Simulation summary

amorphous indium gallium zinc oxide with an atomic ratio of In:Ga:Zn = 1:1:4, O atom (bonded to 1 In, 1 Ga and 2 Zn; 3.63 Å from the defect) at interstitial H (charge -1; as a hydroxyl; nearest metals Ga at 2.4 Å, Ga at 2.6 Å, Ga at 2.6 Å, Zn at 2.7 Å and Zn at 2.8 Å) by HSE06 on r2SCAN geometries (remark: such values missed their lab check; a learned potential made the glass; it may ionize in a larger cell; metals trap two of the electrons, and in HSE06 such forms are almost never as stable as charge +1; includes a lasting rearrangement of the glass) => nuclear quadrupole coupling constant C_Q of ¹⁷O -2.58 MHz
α-cristobalite SiO2(101) with 4.9 single silanols per nm², surface O atom (bonded to Si, and to Cu of the adsorbate; 0.4 Å below the adsorbate-free surface's top heavy atom) beside the adsorbed product of the step O-H* + Cu(dmap)2 → O-Cu(dmap)* + Hdmap (dmap = 1-dimethylamino-2-propoxo), coverage 0.61 per nm² by PBEsol ΔSCF on r2SCAN+rVV10 geometries (remark: its lab check passed, but had no case like this; the product may have lower forms) => O 1s binding energy (referenced to the vacuum level of the adsorbate-free surface, calibrated to one measured line) 536.31 eV, XPS chemical shift of O 1s from the substrate component -1.63 eV
clean β-Si₃N₄(101̄0) slab, surface N atom (bonded to H and 2 Si; donating an H bond to N; level with the adsorbate-free surface's top heavy atom) beside reacted acetylacetone (enol) (split into C5H7O2 (on Si) and H (on N)), adsorption density 0.76 nm⁻² by PBEsol ΔSCF on r2SCAN+rVV10 geometries (remark: its lab check passed, but had no case like this; other products may be lower) => N 1s binding energy (referenced to the vacuum level of the adsorbate-free surface, calibrated to one measured line) 403.23 eV, XPS chemical shift of N 1s from the substrate component -0.43 eV
hydroxylated wurtzite ZnO(0001), with 5.6 bridging OH per nm², band of the bend of OH bonded to Mo and Zn (mixed with the Mo-O stretch of OH bonded to Mo and Zn; the lower in wavenumber of 2 such; one mode per cell) at the reacting site after the step O-H* + MoO2Cl2 → O-MoO2Cl* + HCl, 1.1 nm² cell by r2SCAN+rVV10 (remark: not checked against measurements; the slab has an unscreened polarization field; the product may have lower forms) => absolute IR intensity A per cell (E-field perpendicular to the surface) 20 km/mol
fluorinated hexagonal La2O3(0001), with 15.0 F per nm², band of the antisymmetric La-F stretch of F bonded to three La (mixed with the antisymmetric La-F stretch of F bonded to four La; La-F stretch of F bonded to three La; 4 modes per cell), 1.2 nm² supercell by r2SCAN+rVV10 (remark: such values missed their lab check in r2SCAN+rVV10; one of several forms of this termination; less sure, as it couples to atoms that were held) => position of the band's lowest-lying mode in the harmonic approximation 304 cm-1, upper end of the band's harmonic frequency range 341 cm-1, harmonic wavenumber for polarization perpendicular to the surface 335 cm-1, IR frequency in the harmonic approximation, with the E-field along the surface 319 cm-1
Si vacancy near the SiO₂/4H-SiC(112̄0) interface, 4-fold C-coordinated site in 4H-SiC, 5.3 Å away from interface 1 by HISS (remark: one site in one model; the defect moves or rebonds away from this site; the same calculation in HSE06 missed its lab check) => effective correlation energy U for defect charge q = +1 0.94 eV, effective correlation energy U for defect charge q = 0 -0.52 eV, effective correlation energy U for defect charge q = -1 0.98 eV
sapphire (aluminum(III) oxide), C_O defect, charge state -1, 1 unpaired electron by r2SCAN + T-matrix (remark: not checked against measurements; the defect's scattering is probably a little low; a charged defect's resonance can depend on the cell's size; leaves out scattering by the defect's spin or reorientation) => lowest-lying phonon scattering resonance frequency, phase-shift derived, sharp or broad 7.9 THz
SiH(CH₃)₃* dissociation to Si(CH₃)₃* + H* on N(CH₃)₂/Mo(110) with 4.5 N(CH₃)₂ species/nm², 1.12 nm² surface supercell by optB88-vdW//rev-vdW-DF2 (remark: the same calculation in rev-vdW-DF2 missed its lab check on clean surfaces' barriers; the layer rearranges into a higher form than its reference, and a lower one may exist) => Ea from the adsorbed reactant 1.39 eV, transition-state level on the energy profile, with the gas-phase reactant as zero 0.90 eV
cleavage of (CH₃)₂NNH₂* into CH₃N(CH₂)NH₂* and H* on the (111) face of rhodium predosed with 2.5 Me-amd per square nanometre, 1.57 nm² cell, Me-amd: N,N'-dimethylacetamidinate by rev-vdW-DF2 => C-H separation at the saddle point for the dissociating bond 1.57 Å, TS imaginary mode frequency with a frozen slab (absolute value) 831 cm-1, net QTAIM charge on the adsorbate in the transition state 0.15 e, zero-point energy correction to the forward activation energy -0.17 eV
gas-phase abstraction from ReF₆ by SiCl₃ to form ReF₅ and SiCl₃F by collision theory for hard spheres 5 Å across (remark: not checked against measurements; no saddle was found, and the real rate may be far lower) => log10 of the upper-bound bimolecular rate constant in cm³/(molecule·s) at 100 °C (high-pressure limit) -9.6, log10 of the upper-bound bimolecular rate constant in cm³/(molecule·s) at 200 °C (high-pressure limit) -9.6, log10 of the upper-bound bimolecular rate constant in cm³/(molecule·s) at 300 °C (high-pressure limit) -9.5, log10 of the upper-bound bimolecular rate constant in cm³/(molecule·s) at 400 °C (high-pressure limit) -9.5
the reaction Ru(cymene)(chd)* → Ru(cymene)* + chd* on Ru(0001) precovered with 5.0 O per nm², 1.59 nm² cell, chd: 1,3-cyclohexadiene, cymene: p-cymene by rev-vdW-DF2 (remark: this method missed its lab check on clean surfaces' barriers; the barrier may be too high, as the path starts above the reactants' lowest state; the path may rise further; only an estimate, as no saddle converged) => Ea from the adsorbed reactant 1.42 eV
amorphous In-Zn-O with In:Zn = 5:1, Zn atom (bonded to 4 O at 1.85 to 2.07 Å), quenched sample no. 4, free of defects by LAK on r2SCAN geometries (remark: such values missed their lab check; a learned potential made the glass) => zinc-67 quadrupolar coupling C_Q -26.0 MHz
splitting of surface-bound ScBr₃ into surface-bound ScBr₂ and Br on the Al/Sc-terminated (111) face of Al₃Sc already carrying 3.4 CH₃CH(CH₂)CH₃ adsorbates per square nanometer, 1.16 nm² surface supercell by r2SCAN+rVV10//rev-vdW-DF2 (remark: the same calculation in rev-vdW-DF2 missed its lab check on clean surfaces' barriers; the barrier may be too high, as the path starts above the reactants' lowest state; the saddle has no imaginary mode on a rigid slab; the layer rearranges into a higher form than its reference, and a lower one may exist) => TS energy shift, covered minus clean surface, gas-referenced 1.44 eV
hydroxylated monoclinic HfO2(001), with 7.6 bridging OH per nm², intact adsorbed AlCl3, coverage 0.95 per nm² by r2SCAN on r2SCAN+rVV10 geometries (remark: at best metastable, as a reacted form is lower) => adsorbate-induced vacuum level shift relative to the adsorbate-free surface 0.74 eV
gas-phase dissociation Mo(NCMe)2⁺ (rearranged) → Mo(NCMe)⁺ (rearranged) + MeCN, NCMe: acetonitrile by ωB97M-V//ωB97X-D3(BJ) (remark: not checked against measurements) => dissociation energy at 0 K 2.00 eV
a Si vacancy near the interface of SiO2 on Si0.75Ge0.25(110) strained to Si, 0.8 Å into the Si0.75Ge0.25 from interface 1, at a site bonded to 1 O + 3 Si by HISS (remark: one site in one model; includes a wider rearrangement of the stack; not converged with the cell's size; a charge may be bound only by the small cell; the same calculation in HSE06 missed its lab check) => effective correlation energy U for defect charge q = +1 0.46 eV